Computed values

At the r2SCAN level, Sr$_{2}$Ag$_{3}$InGe$_{4}$ (P$\bar{4}$m2) shows a volume of 22.4 Å³/atom. In experiments on Hf (P63/mmc), the cohesive energy is 620.1 kJ/mol (enthalpy of atomization to monatomic gas at 298 K). At the r2SCAN level, alpha-hafnium shows a N(E$_{F}$) including spin-orbit coupling of 0.64 per eV per atom and an atomization energy per atom with SOC of 6.02 eV atom⁻¹. According to r2SCAN+rVV10, C$_{12}$H$_{10}$CuN$_{6}$O$_{3}$ (P$\bar{1}$) has a N 2p orbital occupancy per atom of 3.4, a barycentre of the filled part of the N 2p band referenced to the valence band edge E$_{v}$ of -4.95 eV, a H 1s orbital occupancy per atom of 0.6 and a barycentre of the filled part of the H 1s band referenced to the valence band edge E$_{v}$ of -6.77 eV. At the r2SCAN level, LiBaUN$_{3}$ (P2$_{1}$/m) shows a N 2p orbital occupancy per atom of 4.0 and a barycentre of the filled part of the N 2p band referenced to the valence band edge E$_{v}$ of -2.10 eV. According to r2SCAN, Sc$_{4}$CoIr$_{2}$ (R$\bar{3}$m) has a K$_{0}$ of 117 GPa. According to r2SCAN, Ti$_{4}$Fe$_{2}$O (Fd$\bar{3}$m) has an EFG V$_{zz}$ (Fe) of -0.92 ×10²¹ V/m², a quadrupole asymmetry parameter for iron of 0.00, an EFG V$_{zz}$ (O) of -0.11 ×10²¹ V/m², a quadrupole asymmetry parameter for oxygen of 0.00, an absolute value of the nuclear quadrupole coupling constant of oxygen of 0.068 MHz and a highest pure quadrupole resonance frequency of oxygen of 0.020 MHz. At the r2SCAN level, Sc4Rh (I4/m) shows a distance between the nearest scandium and rhodium atoms of 2.77 Å. According to HSE06, Ag6PtF12 (R-3) has a calculated band gap in one spin channel of 3.56 eV.